DFT-r2SCAN run on PdK₂RbF₅ (space group P4/mbm) finished: electron DOS effective mass = 31 m₀, CB effective density of states at room temperature = 4.3e+21 per cm³, splitting between the lowest and second-lowest conduction bands = 0.00 eV, hole eff. mass = 26 m₀, density of states effective mass of holes = 29 m₀, Nv at room temperature = 4e+21 per cm³
r2SCAN+rVV10 run on Sr2LaUS6 (space group P21/c) finished: electron DOS effective mass = 8.3 m₀, CB effective density of states at room temperature = 6e+20 per cm³, splitting between the lowest CB and the next like-spin CB = 0.00 eV, density of states effective mass of holes = 27 m₀, Nv at room temperature = 3.5e+21 per cm³, energy separation to the next valence band of the same spin = 0.00 eV
r2SCAN+rVV10 run on ZnTl₂GeTe₄ (space group I4̄2m) finished: electron DOS effective mass = 0.60 m₀, CB effective density of states at room temperature = 1.2e+19 per cm³, splitting between the lowest and second-lowest conduction bands = 0.85 eV, hole eff. mass = 0.48 m₀, density of states effective mass of holes = 0.80 m₀, Nv at room temperature = 1.8e+19 per cm³
DFT-r2SCAN run on ScYO₃ (space group P6₃cm) finished: electron DOS effective mass = 3.9 m₀, CB effective density of states at room temperature = 2e+20 per cm³, splitting between the lowest and second-lowest conduction bands = 0.00 eV, hole eff. mass = 2.4 m₀, density of states effective mass of holes = 2.5 m₀, Nv at room temperature = 9.7e+19 per cm³
r2SCAN+rVV10 run on Sr3In2Cl8 (space group C2/m) finished: electron DOS effective mass = 0.63 m₀, CB effective density of states at room temperature = 1.2e+19 per cm³, splitting between the lowest and second-lowest conduction bands = 0.51 eV, hole eff. mass = 3.0 m₀, density of states effective mass of holes = 4.1 m₀, Nv at room temperature = 2.1e+20 per cm³
r2SCAN+U run on MnCuLa₂O₆ (space group C2/m) finished: electron DOS effective mass = 2.2 m₀, CB effective density of states at room temperature = 8.4e+19 per cm³, splitting between the lowest CB and the next like-spin CB = 1.31 eV, hole eff. mass = 0.98 m₀, density of states effective mass of holes = 2.0 m₀, Nv at room temperature = 6.9e+19 per cm³
DFT-r2SCAN run on Li₆OCl₄ (space group R3̄c) finished: electron DOS effective mass = 0.51 m₀, CB effective density of states at room temperature = 9.2e+18 per cm³, splitting between the lowest and second-lowest conduction bands = 1.44 eV, hole eff. mass = 1.5 m₀, density of states effective mass of holes = 11 m₀, Nv at room temperature = 9.4e+20 per cm³
r2SCAN+rVV10 run on AuCsI₆ (space group P1̄) finished: electron DOS effective mass = 2.4 m₀, CB effective density of states at room temperature = 9.2e+19 per cm³, splitting between the lowest and second-lowest conduction bands = 0.79 eV, hole eff. mass = 1.5 m₀, density of states effective mass of holes = 1.8 m₀, Nv at room temperature = 6.2e+19 per cm³
DFT-r2SCAN run on UBiK₂O₆ (space group P4/m) finished: electron DOS effective mass = 3.5 m₀, CB effective density of states at room temperature = 1.7e+20 per cm³, splitting between the lowest and second-lowest conduction bands = 0.16 eV, hole eff. mass = 2.6 m₀, density of states effective mass of holes = 5.7 m₀, Nv at room temperature = 3.4e+20 per cm³
r2SCAN+U run on VNbPaO₆ (space group P3̄1c) finished: electron DOS effective mass = 9.7 m₀, CB effective density of states at room temperature = 7.6e+20 per cm³, splitting between the lowest CB and the next like-spin CB = 0.02 eV, hole eff. mass = 32 m₀, density of states effective mass of holes = 19 m₀, Nv at room temperature = 2e+21 per cm³
DFT-r2SCAN run on Na2CaPaS4 (space group P2/m) finished: electron DOS effective mass = 4.0 m₀, CB effective density of states at room temperature = 2e+20 per cm³, splitting between the lowest CB and the next like-spin CB = 0.15 eV, density of states effective mass of holes = 25 m₀, Nv at room temperature = 3.1e+21 per cm³, energy separation to the next valence band of the same spin = 2.05 eV
r2SCAN+rVV10 run on C₁₇H₁₄N₄OS (space group P1̄) finished: electron DOS effective mass = 4.7 m₀, CB effective density of states at room temperature = 2.6e+20 per cm³, splitting between the lowest and second-lowest conduction bands = 0.04 eV, hole eff. mass = 3.3 m₀, density of states effective mass of holes = 5.6 m₀, Nv at room temperature = 3.3e+20 per cm³
r2SCAN+U run on FeCo₂F₆ (space group P4₂/mnm) finished: electron DOS effective mass = 34 m₀, CB effective density of states at room temperature = 5e+21 per cm³, splitting between the lowest CB and the next like-spin CB = 0.09 eV, density of states effective mass of holes = 25 m₀, Nv at room temperature = 3.1e+21 per cm³, energy separation to the next valence band of the same spin = 1.12 eV
DFT-r2SCAN run on ScY₂Na₃S₆ (space group C2/m) finished: electron DOS effective mass = 1.4 m₀, CB effective density of states at room temperature = 4.2e+19 per cm³, splitting between the lowest and second-lowest conduction bands = 0.36 eV, hole eff. mass = 0.94 m₀, density of states effective mass of holes = 1.9 m₀, Nv at room temperature = 6.4e+19 per cm³
DFT-r2SCAN run on HfBaN₂ (space group P4/nmm) finished: electron DOS effective mass = 1.0 m₀, CB effective density of states at room temperature = 2.5e+19 per cm³, splitting between the lowest and second-lowest conduction bands = 0.10 eV, hole eff. mass = 0.84 m₀, density of states effective mass of holes = 3.0 m₀, Nv at room temperature = 1.3e+20 per cm³
DFT-r2SCAN run on Cu₂Ca₃Si₄O₁₄ (space group C2/c) finished: electron DOS effective mass = 6.8 m₀, CB effective density of states at room temperature = 4.4e+20 per cm³, splitting between the lowest CB and the next like-spin CB = 0.00 eV, energy separation to the opposite-spin conduction band minimum = 0.08 eV, hole eff. mass = 20 m₀, density of states effective mass of holes = 8.5 m₀